Formula & Case & Method & Remark & Result \\
\hline
vacant O site near the boundary between Al$_{2}$O$_{3}$ and Al$_{0.25}$Ga$_{0.75}$N(0001) & a-Al$_{2}$O$_{3}$/Al$_{0.25}$Ga$_{0.75}$N(0001) Ga-face, interface 1, 3.0 Å into the a-Al$_{2}$O$_{3}$, site bonded to 4 Al & TASK & one site in one model; a lower structure may be missing; the same calculation in HSE06 missed its lab check & effective U for charge state +1 0.06 eV \\
Rh(C$_{2}$H$_{4}$)$_{2}$(acac)* → Rh(C$_{2}$H$_{4}$)$_{2}$* + acac* on Rh(211) & acac: acetylacetonate & rev-vdW-DF2 & this method missed its lab check & energy barrier for the surface reaction from the adsorbed initial state 0.44 eV; saddle-point energy with respect to the gaseous reactant -2.32 eV \\